DFT results

Q: What does r2SCAN+U give for monoclinic NiO$_{4}$Te (space group P2$_{1}$/c)?
A: The bulk modulus B$_{0}$ is 164 GPa.

Task: estimate the r2SCAN meta-GGA result for orthorhombic Na$_{3}$O$_{4}$V (space group Pmn2$_{1}$).
Answer: bulk modulus B$_{0}$ 50 GPa

Q: What does r2SCAN+rVV10 give for monoclinic Mg$_{3}$SeTe$_{2}$ (space group Cc)?
A: The bulk modulus B$_{0}$ is 42 GPa.

Task: estimate the r2SCAN meta-GGA result for orthorhombic C$_{2}$WY (space group Pnma).
Answer: bulk modulus B$_{0}$ 215 GPa

Task: estimate the r2SCAN+rVV10 result for cubic CdPb$_{3}$Se$_{4}$ (space group Pm-3m).
Answer: bulk modulus B$_{0}$ 57 GPa

Task: estimate the r2SCAN+U result for CrVO4 (space group Cmmm).
Answer: bulk modulus B$_{0}$ 237 GPa
Experiment gives CrVO4 (CrVO4-type, Cmcm) a bulk modulus of 63 GPa.

Task: estimate the r2SCAN meta-GGA result for hexagonal Ca$_{2}$Sn$_{3}$Zn (space group P6$_{3}$/mmc).
Answer: bulk modulus B$_{0}$ 43 GPa

Task: estimate the r2SCAN meta-GGA result for hexagonal Li$_{3}$Sb$_{4}$V$_{2}$ (space group P6$_{3}$/mmc).
Answer: bulk modulus B$_{0}$ 59 GPa

Q: What does r2SCAN meta-GGA give for orthorhombic GeNi$_{2}$Pb (space group Pbcm)?
A: The bulk modulus B$_{0}$ is 117 GPa.

Task: estimate the r2SCAN meta-GGA result for monoclinic BLiO$_{2}$ (space group P2$_{1}$/c).
Answer: bulk modulus B$_{0}$ 62 GPa

Q: What does GGA-PBEsol give for orthorhombic Ge$_{2}$La$_{3}$Ni$_{2}$ (space group Immm)?
A: The bulk modulus B$_{0}$ is 72 GPa.

Q: What does r2SCAN meta-GGA give for Mn2Si (space group P63/mmc)?
A: The bulk modulus B$_{0}$ is 153 GPa.